Computed values

Formula & Symmetry & Case & Method & Remark & Result \\
\hline
Hf$_{5}$SSe$_{9}$ & Cm, #8 & - & GLLB-SC & - & calculated bandgap energy 1.24 eV \\
AlZnAuSc & - & (110) film, about 9 Å thick & WC & - & WF 3.91 eV \\
K$_{2}$Rb$_{2}$OBr$_{2}$ (1 0 0) surface & I4/mmm, #139 & 10.3 Å film & r²SCAN+D4 & - & E$_{vac}$ − E$_{VBM}$ 2.57 eV \\
Ni$_{2}$MoSi$_{2}$ (1 0 0) surface & P4/mbm, #127 & 16.8 Å film & r²SCAN & - & surface energy 2.37 J/m^2 \\
CaBaSi (1 0 0) surface & Pnma, #62 & 4.2 Å film & GGA-PBEsol & - & surface energy 0.57 J/m^2 \\
Co$_{3}$MnB$_{2}$ (1 1 0) surface & Fmm2, #42 & 5.4 Å film & HSE03 & - & WF 4.13 eV \\
Co$_{7}$Rh$_{3}$ (0 1 0) surface & Amm2, #38 & 12.8 Å film & r²SCAN & - & total magnetic moment per atom 1.59 μ_B/atom \\
beta-KSiH$_{3}$ & Pnma, #62 & Ga incorporated on the Si sublattice (Ga$_{Si}$), 1 in 8 & r²SCAN & - & energy of substitution 0.72 eV \\
AlWO$_{4}$ & C2/m, #12 & Hf incorporated on the Al sublattice (Hf$_{Al}$), 1 in 6 & HSE & doubtful: it includes the strain energy of another functional's geometry & energy of substitution 0.28 eV \\
ZnNiTi$_{4}$ (1 1 0) surface & P4/mmm, #123 & 8.4 Å film & HSE & doubtful: the cells may be in different spin or electronic states, so their differences needn't come from the stated change & spin polarisation near the Fermi level 1.62 % \\
CrV$_{7}$ & I4/mmm, #139 & - & PET-OMat-S (machine-learned potential) & - & single-crystal elastic constant C11 193.5 GPa; single-crystal elastic constant C12 198.0 GPa; single-crystal elastic constant C13 135.8 GPa; single-crystal elastic constant C33 250.9 GPa; single-crystal elastic constant C44 -3.03 GPa \\
Hf4ZrFe5 & P4/mmm & - & MACE-MPA-0 (machine-learned potential) & - & compression modulus 145 GPa \\
ThN & - & (001) film, about 13 Å thick, with Sc for the outermost Th & HISS & - & calculated bandgap energy 0.00 eV \\
Ga$_{4}$NiPd$_{2}$Ca (10$\bar{1}$0) surface & R$\bar{3}$m, #166 & 4.8 Å film & HISS & - & D(E) averaged from about 0.2 eV below to about 0.2 eV above E$_{F}$ 0.392 states/eV per atom \\
BaAu$_{2}$GeSn & P4/nmm, #129 & neutral Ba self-interstitial (Ba$_{i}$), 30-atom cell & HSE & - & D(E) averaged from about 0.4 eV below to about 0.4 eV above E$_{F}$ 0.325 states/eV per atom \\
TaTiVO$_{6}$ & P4$_{2}$nm, #102 & - & GGA-PBEsol & - & calculated widest band gap in the vicinity of the Fermi level 1.514 eV; calculated ε(lowest unoccupied) − ε(highest occupied) 0.000 eV \\
NbTa$_{3}$As$_{2}$P$_{2}$ & Cm, #8 & - & r²SCAN & - & mean bond length at the Nb site for 6-fold coordination 2.579 angstrom; mean bond length at the Ta site for 6-fold coordination 2.578 angstrom \\
AgBaP (11$\bar{2}$0) surface & P6$_{3}$/mmc, #194 & 8.9 Å film & HSE & - & calculated bandgap energy 1.09 eV \\
NaKC$_{2}$ (0 1 0) surface & Pnma, #62 & 13.6 Å film & GGA-PBEsol & - & conduction band minimum below the vacuum level 0.99 eV \\
In2AlN2As & P3m1 & neutral H interstitial, 24-atom cell, from the pure elements & GGA-PBEsol & - & formation energy 0.56 eV \\
Zn$_{3}$Cd$_{3}$S$_{4}$Se$_{2}$ & P$\bar{4}$m2, #115 & neutral missing Zn atom (v$_{Zn}$) (next to 2 S and 2 Se), 24-atom cell & SOGGA11 & doubtful: the moment doesn't fit the electron count, so bands are partly filled on this k-mesh & net spin magnetic moment per cell 0.691 μB; largest single-site spin moment (m$_{max}$) 0.108 μB \\
Ca3Ga3Si2TaO14 & P321 & Cl substituting for O (next to 1 Ga and 1 Si), 1 in 28 & r²SCAN & - & energy of substitution 5.16 eV \\
YPd2Sb & P63/mmc & (11-20) surface, 11.3 Å film & HSE03 & - & D(E) averaged from about 0.2 eV below to about 0.2 eV above E$_{F}$ 0.448 states/eV per atom \\
Nb$_{5}$ZrN$_{6}$ & R32, #155 & neutral missing N atom (v$_{N}$), 48-atom cell, from the pure elements & GGA-PBEsol & - & formation energy 3.03 eV \\